interstitial O in amorphous In-Ga oxide (In:Ga = 1:1) (at a site where it rests at charge 0 as a peroxide ion, with O bonded to Ga at 1.92 Å, In at 2.27 Å, and O bonded to Ga at 1.91 Å, Ga at 2.05 Å, Fermi level at the conduction band minimum, against ½O2) was studied in r²SCAN (remark: a learned potential made the glass; not checked against measurements, and a related check on crystals missed; one site in one model), where its energy of formation for charge state 0 equals 0.74 eV and its energy of formation for charge state -2 equals -0.31 eV.

The reaction O-H* + SiMe3(NMe2) + NH3 → O-SiMe3* + HNMe2 + NH3 (first ligand exchange) on α-cristobalite SiO2(101) with 4.9 single Si-OH groups per nm² (surface cell area 1.63 nm²) was studied in rev-vdW-DF2//r²SCAN+rVV10 (remark: r2SCAN+rVV10 missed its lab check on barriers; the saddle covers only part of the step), where its activation energy from the adsorbed state equals 0.89 eV, its energy of the transition state above the separated reactants equals -0.67 eV, its reverse barrier from the adsorbed products equals 1.43 eV and its overall reaction barrier, maximum energy rise from any state to a subsequent state, including product desorption equals 1.26 eV.

Within ωB97M-V//ωB97X-D3(BJ), gaseous SeF5 (name: selenium pentafluoride) is found to have an E(cation, optimized) − E(cation, neutral geometry) of -1.51 eV and an E(anion//anion) − E(anion//neutral) of -1.10 eV.

CHCF* → CCF* + H* on Ir(111) was studied in RPBE//rev-vdW-DF2 (remark: not checked against measurements), where its reaction energy at infinite separation of the adsorbed species equals 0.77 eV.